Computed values

Crystal; Space group; System; Method; Remark; Result
amorphous multicomponent oxide with In, Ga and Zn cations in a mole ratio of 2:1:3; -; "O atom (bonded to 2 In and 1 Zn; 3.20 Å from the defect) at interstitial H (charge +1; as a hydroxyl; nearest metals Zn at 2.2 Å, Zn at 2.4 Å, Zn at 2.4 Å, Zn at 2.5 Å and Zn at 3.2 Å)"; LAK on r²SCAN geometries; "such values missed their lab check; a learned potential made the glass; includes a lasting rearrangement of the glass"; electric quadrupole coupling constant C_Q of the O-17 nucleus 3.50 MHz
cubic Y2O3; Ia-3; Ge on Y's site next to Ge on Y's site, charge -1, spin 1/2, on the Y site with 6 O at a mean 2.28 Å and the Y site with 6 O at a mean 2.28 Å, about C1 symmetry, nucleus: O with 3 Y at 2.17 to 2.21 Å, 2.75 Å from the atom with the most spin; DD-PBE0 on HSE06 geometries; this charge is never the stable one; "isotropic ¹⁷O hyperfine constant A_iso -15.9 MHz; A_dip(¹⁷O) (A∥ = A_iso + 2A_dip) -4.60 MHz; ¹⁷O quadrupole coupling constant 0.90 MHz; spin-up minus spin-down electron count in the atom's Voronoi cell 0.033 electrons"